Simulation summary

With harmonic transition-state theory on r2SCAN+rVV10//rev-vdW-DF2, we obtain for the reaction Ru(CH2CHCHCH2)(PhEt)* → Ru(CH2CHCHCH)(PhEt)* + H* on Ru(0001) precovered with 3.8 NH per nm² (1.59 nm² cell, PhEt: ethylbenzene) (remark: the same calculation in rev-vdW-DF2 missed its lab check on clean surfaces' barriers; a bond is so stretched that an adsorbate may be little more than its pieces; may be too fast, as any rise to the separated fragments isn't counted) a decadic logarithm of the forward rate coefficient in s⁻¹ at 200 °C of 7.5, a decadic logarithm of the forward rate coefficient in s⁻¹ at 300 °C of 8.3 and a decadic logarithm of the forward rate coefficient in s⁻¹ at 400 °C of 9.0. With harmonic transition-state theory on optB88-vdW//rev-vdW-DF2, we obtain for the formation of RhCl(CO)* and CO* from RhCl(CO)2* on the (211) facet of Rh already carrying 7.5 CO* per nm² (lateral cell area: 1.07 nm²) (remark: the same calculation in rev-vdW-DF2 missed its lab check on clean surfaces' barriers; the saddle has no imaginary mode on a rigid slab; the saddle is mainly another motion than the bond's breaking; may be too fast, as any rise to the separated fragments isn't counted) a decadic logarithm of the forward rate coefficient in s⁻¹ at 200 °C of 11.1, a decadic logarithm of the forward rate coefficient in s⁻¹ at 300 °C of 11.3 and a decadic logarithm of the forward rate coefficient in s⁻¹ at 400 °C of 11.5.